DFT results

[PBE+D3] GeSiO4 in P21, (001) surface, 14.3 Å film: ionisation energy = 8.17 eV
[PBEsol] Cl₂Hf₄P₂S₃Se, 2D slab (remark: doubtful): ionisation energy = 5.30 eV
[PBEsol+D3] CuPt-ordered As₂GaIn in R3m, rhombohedral, (11-20) facet, 10.6 Å thick film: ionisation energy = 4.94 eV
[LDA] GaInSe₂ in Cm, monoclinic, 2D slab, 1-layer (remark: doubtful): ionisation energy = 5.49 eV